Calculated properties

| Formula | Symmetry | Functional | Remark | Mean atomic volume [Å^3/atom] |
|---|---|---|---|---|
| NpPd2Si2 | I4/mmm | r2SCAN | not the ground state | 17.3 |